Calculations on SnZnNa2O4 (Pc) with r2SCAN yield a density of 4.21 g/cm³, an energy above competing phases of 122 meV/atom and a cohesive energy of 4.01 eV/atom. Calculations on the Pd2MgNa2(001) surface (I4/mmm) with r2SCAN yield a work function of 2.6 eV.